Computed values

V4N3 (100) surface in I4/mmm, No. 139, 8.1 Å thick film | DFT-HSE06 | work function φ 3.3 eV
Y3Ge2Si2 in C2/m, (001) surface, 13.4 Å film | DFT-r2SCAN | work function φ 2.9 eV
Ti5Fe4Rh in P4/mmm, (110) surface, 4.2 Å film | DFT-PBEsol | work function φ 4.4 eV
CoNi2Sn4 in C2/m, (110) surface, 11.3 Å film | HSE03 | work function φ 4.5 eV
V3CrAl2C2 (11-20) surface in P3m1, No. 156, 7.2 Å thick film | DFT-r2SCAN | work function φ 3.9 eV
TaNi4Ga (010) surface in C2/m, No. 12, 11.7 Å thick film | DFT-HSE06 | work function φ 4.6 eV
Ba3Ge4 in Immm, (010) surface, 7.5 Å film | optB88-vdW | work function φ 3.4 eV
CrIr5 (110) surface in Amm2, No. 38, 3.4 Å thick film | DFT-PBEsol | work function φ 5.1 eV
InBiO2 (10-10) surface in P63/mmc, No. 194, 11.6 Å thick film | DFT-HSE06 (remark: doubtful: the k-mesh, or the interpolation on it, may be too coarse) | work function φ 3.8 eV
Li, (0001) film, about 15 Å thick, with Ag for the outermost Li | DFT-HSE06 | work function φ 3.8 eV
ZrSnSe4, Ga substituting for Sn in a sheet, 25% Ga | rSCAN | work function φ 6.4 eV
InBiS2, (100)-cut slab, ≈12-Å-thick layer with the outermost S substituted by Te, indices in the ordered crystal's lattice basis | DFT-r2SCAN (remark: doubtful) | work function φ 4.3 eV